DFT results

DFT (r2SCAN) predicts that CaLiO₆TaTi in P2₁ has a volume per atom of 11.2 Å3/atom.
In the lab, ClOSb (P21/c) shows a density of 4.36 g/cm³ (single crystal, X-ray density from cell, X-ray diffraction). r²SCAN+rVV10 gives ClOSb in P2₁/c a density of 4.40 g/cm^3, a signed distance to the hull of all other phases (positive above) of -16 meV/atom and an energy of cohesion of 3.66 eV/atom.
DFT-PBEsol gives O₂Si in I-42d (temperature: 600) a κ_lat,c (600 K, BTE, PBEsol) of 4.05 W/m-K.
r²SCAN with the gap of G0W0@r²SCAN, with independent particles predicts that Ba2Re6S11 in R-3c (gap: G0W0, wavelength: 193, period: 100, width: 30, height: 150) has a film n at 193 nm of 2.43 and a film k at 193 nm of 2.04.
hybrid DFT (HSE06) predicts that Al₃MgN₃O in Pmn2₁ has a total magnetic moment per atom of 0.00 μ_B/atom.
DFT (r2SCAN) gives AlB₂GaO₆ in R-3 (temperature: 300, grain: 20) a phonon thermal conductivity κ_ph in the direction where it is highest, from the Boltzmann equation with r2SCAN at 300 K of 21.41 W/m-K, an average lattice thermal conductivity κ_L at 300 K without isotope scattering (Boltzmann transport equation, r2SCAN) of 21.22 W/m-K, a relative weight of four-phonon processes in the scattering of heat-conducting phonons at 300 K (r2SCAN Boltzmann transport) of 2.7 %, a mean free path above which phonons carry half of the heat at 300 K (Boltzmann transport, r²SCAN) of 54.1 nm, a BTE-calculated LTC along the a axis at 300 K using r2SCAN of 21.41 W/m-K and a b-axis lattice thermal conductivity at 300 K from the Boltzmann transport equation with r2SCAN of 21.41 W/m-K.
PBEsol, with HSE06's band energies gives alpha-AgGaO₂ in R-3m (carriers: electrons) an acoustic phonon contribution to electron resistivity (to the nearest 5%) of 5 % and a DOS effective mass m*_d of electrons with HSE06 band energies of 0.38 mₑ.
hybrid DFT (HSE06) gives InNSZn in Pmn2₁ an n-type Fermi surface complexity factor N_v*K* from HSE06 of 0.9, a minimum eigenvalue of the electron effective mass tensor at the HSE06 level of 0.14 mₑ, a largest principal electron effective mass (HSE06) of 0.16 mₑ, a minimum vertical separation between the two lowest conduction bands near the CBM (HSE06) of 2.34 eV, an assured HSE06 conduction-band complexity factor of 0.9 and an assured HSE06 electron DOS effective mass of 0.14 mₑ.
hybrid DFT (HSE06) predicts that AgCs₂SbSe₄ in Fddd has a computed energy band gap of 1.86 eV.
DFT (r2SCAN) gives Ni₂PtTa in I4/mmm a formation energy from the elements of -0.48 eV/atom.
DFT (r2SCAN) predicts that CrB-type ScSi has a current spin polarisation (positive for majority spin) of 0.00 %, a minimum plasma frequency over all directions of 2.37 eV, a largest principal plasma frequency of 5.92 eV, a ρ × λ of 14.9 10⁻¹⁶ Ω m², a best-axis resistivity scaling figure of merit ρ_0 × λ of 7.0 10⁻¹⁶ Ω m² and a resistivity–mean free path product along the least favorable axis of 41.7 10⁻¹⁶ Ω m².
r²SCAN's bands fitted to HSE06's (with spin-orbit coupling) gives Se₂Te in C2 an E_g used (HSE06+SOC) of 1.05 eV.
r²SCAN+rVV10 predicts that Br₅Ca₄Sb in P2/m has a shear modulus of 10 GPa and a modulus of elasticity in tension of 26 GPa.
DFT (r2SCAN) predicts that Sr4PtAs2 in I-42d (temperature: 300) has a lattice thermal conductivity along the c axis at 300 K (BTE, r2SCAN) of 1.20 W/m-K.
hybrid DFT (HSE06) predicts that BaPbLa2Ga2O8 in P2/m has a computed energy band gap of 3.61 eV.
DFT (r2SCAN) gives BrF₂Sb in Pca2₁ a total magnetic moment per atom of 0.00 μ_B/atom.
HSE06 with spin-orbit coupling where it matters, over all directions predicts that ScAlO3 in C2/m has an effective mass of electrons of 1.33 mₑ.
r²SCAN+U gives Ca₂MgMoO₆ in P2₁/c a formation energy from the elements of -2.87 eV/atom.
DD-r²SCANH with spin-orbit coupling predicts that BSe₃W in P-3m1 has an offset of the lowest direct gap above the band gap computed with DD-r²SCANH of 0.23 eV.
DFT (r2SCAN) gives the (111) surface of V2C in Pnma a γ_surf of 3.21 J/m^2.
r²SCANh gives F₄NNdO in P2₁/m (remark: 4f moments left out) a total magnetic moment per atom of 0.00 μ_B/atom.
Experiment gives AlSb (phase not stated) a bulk modulus of 59.3 GPa (298 K, cubic, from single-crystal elastic constants). DFT (r2SCAN) gives wurtzite AlSb in P6₃mc a compression modulus of 56 GPa.
r²SCANh predicts that CaO₆PbTi₂ in Pmn2₁ has a total magnetic moment per atom of 0.00 μ_B/atom.
hybrid DFT (HSE06) gives Cs4CdTe3 in P213 a computed direct band gap of 2.81 eV.